* Sr2Au3As (Imm2), (120) surface: r2SCAN meta-GGA work function 3.29 eV
* V$_5$Te$_8$ (C2/m, monoclinic), (11$\bar{1}$) surface plane: r2SCAN meta-GGA work function 5.07 eV
* Ru$_4$Rh$_5$ (I4/mmm, tetragonal), (411) surface plane: r2SCAN meta-GGA work function 4.80 eV
* Nb$_2$Si (I4/mcm, tetragonal), (211) surface plane: r2SCAN meta-GGA work function 4.27 eV
* hafnium monosilicide (Cmcm, orthorhombic), (001) surface plane: r2SCAN meta-GGA work function 3.66 eV
* Zr$_2$Co$_2$In (P4/mbm, tetragonal), (111) surface plane: r2SCAN meta-GGA work function 3.83 eV
* Sc$_6$Ni$_2$Cd (Immm, orthorhombic), (100) surface plane, no spin: r2SCAN meta-GGA work function 2.93 eV
* Ti$_5$Sn$_2$ (C2/m, monoclinic), (401) surface plane: DFT (PBEsol) work function 4.21 eV
* bcc elemental iron (Im$\bar{3}$m, cubic), (310) surface plane: r2SCAN meta-GGA work function 4.00 eV; vs observed: Fe (α, Im-3m): work function 4.48 eV (Richardson work function, not temperature-corrected, thermionic emission)
* α-molybdenum monoboride, (001) surface plane: DFT (PBEsol) work function 4.74 eV
* InZr$_4$Te$_8$ (P$\bar{3}$m1, trigonal), (0001) surface plane: r2SCAN meta-GGA work function 4.26 eV
* PrNi$_2$Bi$_2$ (P4/nmm, tetragonal), (112) surface plane, no spin: r²SCAN+rVV10 work function 3.95 eV
* NbMo$_4$ (C2/m, monoclinic), (510) surface plane: r2SCAN meta-GGA work function 4.48 eV
* ScCoGa$_5$ (P4/mmm, tetragonal), (113) surface plane, no spin: r2SCAN meta-GGA work function 4.33 eV
* Sc$_3$MgRh$_4$ (R$\bar{3}$m, rhombohedral), (01$\bar{1}$5) surface plane: r2SCAN meta-GGA work function 3.62 eV
* Ag6Zn7 (R-3m), (10-17) surface: r2SCAN meta-GGA work function 4.30 eV
* YAg4Al2 (I4/mmm), (101) surface: r2SCAN meta-GGA work function 4.53 eV
* MoGeAs (C2/m, monoclinic), (10$\bar{1}$) surface plane: r2SCAN meta-GGA work function 4.76 eV
* Lu$_6$Te$_2$S (P2$_1$/c, monoclinic), (10$\bar{4}$) surface plane: r2SCAN meta-GGA work function 3.26 eV
* Li2Pt2Sn (P-3m1), (11-22) surface: r²SCAN+rVV10 work function 3.52 eV
* ScTc (Pmma, orthorhombic), (111) surface plane: r2SCAN meta-GGA work function 3.42 eV
* Ti7W8 (P42/mnm), (301) surface: r2SCAN meta-GGA work function 3.86 eV
* Y5N4 (P-3m1), (01-14) surface: r2SCAN meta-GGA work function 2.32 eV
* diniobium trioxide (C2/c, monoclinic), (310) surface plane: r2SCAN meta-GGA work function 3.82 eV